1. trigonal Ti2ZrSe6 in P-3m1, -3.6% uniaxial strain parallel to [1-100]: r2SCAN+D3(BJ) (remark: without LO-TO splitting) highest zone-center phonon frequency 310 cm-1
2. tetragonal RhPt2Fe in I-4m2, under an applied pressure of 4 GPa: WC calculated band gap 0.00 eV
3. tetragonal ScAgFr2Br2Cl4 in I4/mmm: DFT-r2SCAN static dielectric constant 9.7
4. CdMgSe2 in P4/mmm: DFT-r2SCAN (remark: doubtful: the gap is so narrow that the bands may be crossed or inverted) calculated band gap 0.04 eV